Computed values

According to LAK on r²SCAN geometries, an O atom (bonded to 2 In and 1 Ga; 3.88 Å from the defect) at an O vacancy (charge 0; the missing O was bonded to 3 In and 1 Ga; nearest metals In at 1.7 Å, In at 2.2 Å, Ga at 2.2 Å, In at 2.3 Å and Ga at 3.5 Å) in InGaZnO4 in the amorphous state (remark: such values missed their lab check; a learned potential made the glass; it may ionize in a larger cell) has a C_Q (e²qQ/h) of ¹⁷O of 4.53 MHz.